Simulation summary

HSE06 on r²SCAN+rVV10 geometries run on (In,Ta)-codoped HfO2 in the non-polar Pbcn phase, with In on 6.25% and Ta on 6.25% of cation sites, zero stress, one Hf28In2Ta2O64 special quasirandom structure (SQS) (remark: not checked against measurements) finished: calculated energy band gap (counting any defect levels) = 5.9 eV
PBEsol run on SrZrO3 perovskite, 0% biaxial strain in the (001) film plane, Pnma symmetry (remark: not checked against measurements) finished: calculated energy band gap = 3.8 eV
DD-PBE0 on r²SCAN+rVV10 geometries run on rutile TiO2 supercell (8 formula units) with 4 Ga and 4 Sb substituting for Ti atoms, lowest-energy configuration in the search, zero-stress geometry, symmetry P-421m (remark: not checked against measurements) finished: calculated energy band gap = 3.5 eV
r²SCAN+rVV10 run on (Be, O)-codoped rock-salt Al0.67Sc0.33N with 8.33% of the cations replaced by Be and 8.33% of the anions by O, zero stress, one Al28Sc16Be4N44O4 special quasirandom structure (SQS) (remark: the same calculation in HSE06 missed its lab check) finished: calculated energy band gap (counting any defect levels) = 1.9 eV
HSE06 on r²SCAN+rVV10 geometries run on ZrO2 in the tetragonal P42/nmc phase with 12.5% scandium and 12.5% niobium substitution on the cation sublattice, zero stress, one Zr24Sc4Nb4O64 special quasirandom structure (SQS) (remark: not checked against measurements) finished: calculated energy band gap (counting any defect levels) = 4.9 eV
HSE06 on r²SCAN+rVV10 geometries run on single-layer GeSe with the SnS-type structure, initially polar structure relaxed at -2% armchair strain and fixed zigzag cell length (remark: not checked against measurements) finished: calculated energy band gap = 1.7 eV
HSE06 on r²SCAN+rVV10 geometries run on La-doped wurtzite AlN with La on 8.33% of cation sites, (0001) growth plane, +2% biaxial strain, disorder represented by a single quasi-random Al44La4N48 supercell (remark: this method missed its lab check) finished: calculated energy band gap (counting any defect levels) = 4.2 eV
HSE06 on r²SCAN+rVV10 geometries run on 180° domain wall on (010) in polar orthorhombic (Pca21) Hf0.5Zr0.5O2, with the tetragonal pattern reversed and the polar layers in register, which is locally Pbca, cations ordered in planes that alternate along c, at -2% biaxial strain across the polar axis (remark: not checked against measurements) finished: calculated energy band gap (of a single domain, on the supercell's k-mesh) = 5.6 eV, calculated energy band gap (with the walls, on the supercell's k-mesh) = 5.6 eV, upward shift of the valence band top from its single-domain position = -0.01 eV, conduction band edge relative to a single domain's = -0.04 eV
HSE06 on r²SCAN+rVV10 geometries run on HfO2 in the antipolar Pbca phase with Sc substituting on 6.25% of cation sites and O-site vacancies on 1.56% (compensating) plus 3.12% (uncompensated) of O sites, zero stress, one Hf30Sc2O61 special quasirandom structure (SQS) (remark: not checked against measurements) finished: calculated energy band gap (counting any defect levels) = 2.0 eV
HSE06 on r²SCAN+rVV10 geometries run on calcium-doped HfO2 in the polar Pca2_1 phase, Ca on 3.12% of cation sites with compensating V_O on 1.56% of O sites, (001) layer under equibiaxial strain of +1%, one Hf31CaO63 special quasi-random cell, domain-wall-free switching with interchange of spacer and polar sublayers finished: calculated energy band gap (at the transition state) = 5.2 eV
r²SCAN+rVV10 run on the 180° domain wall on (010) in polar orthorhombic (Pca21) ZrO2, with the tetragonal pattern reversed and the polar layers in register, which is locally Pbca, strained across the polar axis by 0% along a and -1.5% along b (remark: not checked against measurements) finished: calculated energy band gap (of a single domain, on the supercell's k-mesh) = 4.4 eV, calculated energy band gap (with the walls, on the supercell's k-mesh) = 4.3 eV, upward shift of the valence band top from its single-domain position = -0.01 eV, conduction band edge relative to a single domain's = -0.04 eV
HSE06 on r²SCAN+rVV10 geometries run on Hf-substituted wurtzite AlN (cation-site fraction 18.8%) with compensating cation vacancies (cation-site fraction 6.25%), stress-free, one Al36Hf9N48 SQS, homogeneous ferroelectric reversal along the path through the layered-hexagonal nonpolar reference finished: calculated energy band gap (at the transition state) = 3.2 eV
HSE06 on r²SCAN+rVV10 geometries run on GaN with 16.7% cation-site Sc doping in the layered-hexagonal (h-BN-type) phase, layers held planar, in-plane lattice fixed to that of wurtzite (0001) at -2% biaxial strain, one Ga40Sc8N48 special quasirandom structure (remark: this method missed its lab check) finished: calculated energy band gap (counting any defect levels) = 3.5 eV
PBEsol run on yttrium-doped HfO2 in the polar Pca2_1 phase, Y on 6.25% of cation sites with compensating V_O on 1.56% of O sites, (111) growth plane, +3% biaxial strain, disorder represented by a single quasi-random Hf30Y2O63 supercell (remark: not checked against measurements) finished: calculated energy band gap (counting any defect levels) = 3.6 eV
HSE06 on r²SCAN+rVV10 geometries run on Sc-doped wurtzite GaN with Sc on 25% of cation sites, (0001) growth plane, -3% biaxial strain, disorder represented by a single quasi-random Ga36Sc12N48 supercell (remark: this method missed its lab check) finished: calculated energy band gap (counting any defect levels) = 3.9 eV
r2SCAN run on (Ga,Nb)-codoped HfO2 in the non-polar Pbcn phase, with Ga on 12.5% and Nb on 12.5% of cation sites, zero stress, one Hf24Ga4Nb4O64 special quasirandom structure (SQS) (remark: not checked against measurements) finished: calculated energy band gap (counting any defect levels) = 3.7 eV
HSE06 on r²SCAN+rVV10 geometries run on wurtzite AlN with Y on 16.7% of the cation sites, stress-free, one quasi-random Al40Y8N48 cell (remark: this method missed its lab check) finished: calculated energy band gap (counting any defect levels) = 4.7 eV
HSE06 run on In-doped wurtzite Al0.75Sc0.25N with In on 16.7% of cation sites, zero stress, one Al28Sc12In8N48 special quasirandom structure (SQS) (remark: this method missed its lab check) finished: calculated energy band gap (counting any defect levels) = 4.0 eV
HSE06 on r²SCAN+rVV10 geometries run on Hf0.5Zr0.5O2 in the tetragonal P42/nmc phase with 6.25% yttrium and 6.25% tantalum substitution on the cation sublattice, epitaxially strained to the (001) plane of the polar phase at 0% biaxial strain, in its own lowest-energy orientation, single Hf14Zr14Y2Ta2O64 SQS (remark: not checked against measurements) finished: calculated energy band gap (counting any defect levels) = 5.6 eV
HSE06 on r²SCAN+rVV10 geometries run on polar orthorhombic (Pca21) HfO2 with Y on 12.5% of the cation sites and Nb on 12.5% of the cation sites, stress-free, one quasi-random Hf24Y4Nb4O64 cell, uniform polarization reversal with the polar and spacer layers swapping roles (remark: another path to the same state is lower) finished: calculated energy band gap (at the transition state) = 5.1 eV
HSE06 on r²SCAN+rVV10 geometries run on polar Pca2₁ ZrO2 with cation-site fractions of 12.5% Lu and 12.5% Nb, zero stress, one Zr24Lu4Nb4O64 special quasirandom structure (SQS) (remark: not checked against measurements) finished: calculated energy band gap (counting any defect levels) = 4.6 eV
DD-PBE0 on r²SCAN+rVV10 geometries run on perovskite CaHfO3, (001) film at +1% biaxial strain, space group P21/m (remark: not checked against measurements) finished: calculated energy band gap = 6.7 eV
HSE06 on r²SCAN+rVV10 geometries run on polar orthorhombic (Pca21) HfO2 with N on 3.12% of the anion sites and compensating vacancies on 1.56% of the O sites, stress-free, Hf32O61N2 cell, lowest unconstrained path found for polarization reversal in 32 formula units finished: calculated energy band gap (at the transition state) = 4.8 eV
DD-PBE0 on r²SCAN+rVV10 geometries run on B1-MgO/B1-CaO (110) superlattice, 2 and 2 cation planes in turn, stress-free, space group Pmmn (remark: not checked against measurements) finished: calculated energy band gap = 7.0 eV